At the DFT-r2SCAN level, AcThPt2 (R-3m) shows a spectral width of the hyperbolic regime of 0.00 eV and a mean ε2 over 800–2500 nm (interband only, no Drude term) of 20. At the DFT-r2SCAN level, Ti6ZnSe2 (P-62m) shows a spectral width of the hyperbolic regime of 0.00 eV and a mean ε2 over 800–2500 nm (interband only, no Drude term) of 49. According to DFT-r2SCAN, Ni₇GeSi₂ (I4/mmm) has a spectral width of the hyperbolic regime of 0.00 eV and a mean ε2 over 800–2500 nm (interband only, no Drude term) of 43. At the DFT-r2SCAN level, PtRh₈Y₃ (R3̄m) shows a spectral width of the hyperbolic regime of 0.00 eV and a mean ε2 over 800–2500 nm (interband only, no Drude term) of 55. According to DFT-r2SCAN, CoSrGe₂ (R3̄m) has a spectral width of the hyperbolic regime of 0.00 eV and a mean ε2 over 800–2500 nm (interband only, no Drude term) of 24. At the DFT-r2SCAN level, La2Pd6AsP (Pmmn) shows a spectral width of the hyperbolic regime of 0.00 eV and a mean ε2 over 800–2500 nm (interband only, no Drude term) of 27. At the DFT-r2SCAN level, LaZnIn3 (I4mm) shows a spectral width of the hyperbolic regime of 0.00 eV and a mean ε2 over 800–2500 nm (interband only, no Drude term) of 47. At the DFT-r2SCAN level, InAu₂Mg₄ (R3̄m) shows a spectral width of the hyperbolic regime of 0.00 eV and a mean ε2 over 800–2500 nm (interband only, no Drude term) of 44.